According to GGA-PBEsol, the (001) surface of GaNi3Mn (space group C2/c) (thickness t = 8.2 Å) has a DOS within ~0.2 eV of EF of 0.878 states/eV per atom, a spin polarization near the Fermi level of -7.34 % and a max. atomic spin moment ms of 3.492 Bohr magnetons.
According to GGA-PBEsol, the (010) surface of Al5Rh6Hf (space group Cmmm) (thickness t = 6.3 Å) (remark: doubtful) has a DOS within ~0.2 eV of EF of 0.719 states/eV per atom.
According to r2SCAN meta-GGA, BiRu2Sc (space group Fm-3m) has a DOS within ~0.2 eV of EF of 0.165 states/eV per atom.
At the HSE12s level, NiPt2Si4 (space group R-3m) shows a DOS within ~0.2 eV of EF of 0.267 states/eV per atom.
At the r2SCAN+rVV10 level, the (10-11) surface of WV6O12 (space group R-3) (thickness t = 11.2 Å) shows a DOS within ~0.2 eV of EF of 0.226 states/eV per atom, a spin polarization near the Fermi level of 100 % and a max. atomic spin moment ms of 1.698 Bohr magnetons.
According to GGA-PBEsol, the (101) surface of In4Rh5Mn (space group P4/mmm) (thickness t = 6.2 Å) has a DOS within ~0.2 eV of EF of 0.591 states/eV per atom, a spin polarization near the Fermi level of 17.49 % and a max. atomic spin moment ms of 3.489 Bohr magnetons.
According to r2SCAN+SOC, Pt4Cu5 (space group I4/mmm) has a DOS within ~0.2 eV of EF of 0.671 states/eV per atom.
According to GGA-PBEsol, a (110)-oriented film of IrMnCrSi (~8 Å thick, outermost Cr replaced by V) (remark: doubtful) has a DOS within ~0.2 eV of EF of 0.782 states/eV per atom, a spin polarization near the Fermi level of 13.41 % and a max. atomic spin moment ms of 3.072 Bohr magnetons.
According to HSE06 hybrid DFT, the (11-20) surface of Y2TeSe (space group P63/mmc) (thickness t = 8.2 Å) has a DOS within ~0.2 eV of EF of 0.506 states/eV per atom.
At the HISS level, the (010) surface of WTiB2 (space group Pmc21) (thickness t = 4.5 Å) shows a DOS within ~0.2 eV of EF of 0.251 states/eV per atom.
At the r2SCAN+rVV10 level, CuAu3Hf2 (space group P4mm) shows a DOS within ~0.2 eV of EF of 0.462 states/eV per atom.
According to GGA-PBEsol, the (11-20) surface of V2PdAgS4 (space group P-3m1) (4.7 Å film) has a DOS within ~0.2 eV of EF of 0.803 states/eV per atom.
At the HSE06 hybrid DFT level, the (010) surface of MoCrAs2 (space group Pmc21) (thickness t = 12.5 Å) shows a DOS within ~0.2 eV of EF of 0.391 states/eV per atom.
According to HISS, the (001) surface of PtEuGe (space group P213) (thickness t = 6.5 Å) has a DOS within ~0.2 eV of EF of 0.388 states/eV per atom, a spin polarization near the Fermi level of -10.71 % and a max. atomic spin moment ms of 6.966 Bohr magnetons.
At the HSE06 hybrid DFT level, the (100) surface of AlGa2N2As (space group Imm2) (thickness t = 5.1 Å) shows a DOS within ~0.2 eV of EF of 0.073 states/eV per atom.
At the GGA-PBEsol level, the (11-20) surface of Sc4NiCu2Ga (space group R-3m) (4.5 Å film) shows a DOS within ~0.2 eV of EF of 1.077 states/eV per atom.
According to TM, the (11-20) surface of Ga2RuCa (space group R-3m) (thickness t = 10.5 Å) has a DOS within ~0.2 eV of EF of 0.524 states/eV per atom.
According to r2SCAN+SOC, the (10-10) surface of Bi2AuMg6 (space group P-62m) (thickness t = 6.6 Å) (remark: doubtful) has a DOS within ~0.2 eV of EF of 0.226 states/eV per atom.
According to DFT-LDA, a (101) film of Fe3Pt2Pd (about 10 Å thick ({301} on the underlying tetragonal axes)) has a DOS within ~0.2 eV of EF of 0.932 states/eV per atom, a spin polarization near the Fermi level of -58.88 % and a max. atomic spin moment ms of 2.929 Bohr magnetons.
At the GGA-PBEsol level, the (110) surface of Heusler HfPd2Sn (space group Fm-3m) (6.9 Å film) shows a DOS within ~0.2 eV of EF of 0.744 states/eV per atom.
According to GGA-PBEsol, the (001) surface of B20 PtAl (space group P213) (9.7 Å film) has a DOS within ~0.2 eV of EF of 0.291 states/eV per atom.
At the r2SCAN+rVV10 level, the (110) surface of ScCaSe2 (space group P4/mmm) (thickness t = 14.0 Å) shows a DOS within ~0.2 eV of EF of 0.445 states/eV per atom.
At the GGA-PBEsol level, the (10-10) surface of Ga5Sr (space group P6/mmm) (thickness t = 11.8 Å) (remark: doubtful) shows a DOS within ~0.2 eV of EF of 0.600 states/eV per atom.
At the GGA-PBEsol level, a (001)-oriented film of Cu2Au3 (film thickness ca. 13 Å, Miller indices {111} in the underlying tetragonal lattice, Ag substitution at the outermost Au positions) (remark: doubtful) shows a DOS within ~0.2 eV of EF of 0.322 states/eV per atom.
At the BEEF-vdW level, the (10-10) surface of GaZn2Ca3 (space group P-3m1) (thickness t = 13.3 Å) shows a DOS within ~0.2 eV of EF of 0.750 states/eV per atom.
According to HSE06 hybrid DFT, the (010) surface of NbYN2 (space group Pnma) (thickness t = 4.9 Å) has a DOS within ~0.2 eV of EF of 0.385 states/eV per atom.
At the r2SCAN+SOC level, the (110) surface of Au4Ca3Ge2 (space group C2/m) (thickness t = 8.2 Å) shows a DOS within ~0.2 eV of EF of 0.358 states/eV per atom.
At the HSE06 hybrid DFT level, the (100) surface of PdV (space group Pnma) (thickness t = 4.6 Å) shows a DOS within ~0.2 eV of EF of 0.516 states/eV per atom.
According to BLYP, the (110) surface of Ag5La4Ca (space group P4/mmm) (thickness t = 7.8 Å) has a DOS within ~0.2 eV of EF of 1.141 states/eV per atom.
According to GGA-PBEsol, the (11-20) surface of Ca4S3 (space group R-3m) (thickness t = 9.9 Å) has a DOS within ~0.2 eV of EF of 0.415 states/eV per atom.
At the BLYP level, the (110) surface of Al4NiPtIr2 (space group P4mm) (thickness t = 10.4 Å) shows a DOS within ~0.2 eV of EF of 0.483 states/eV per atom.
According to r2SCAN meta-GGA, the (100) surface of InPd2Ti2 (space group P4/mbm) (thickness t = 11.0 Å) has a DOS within ~0.2 eV of EF of 1.026 states/eV per atom.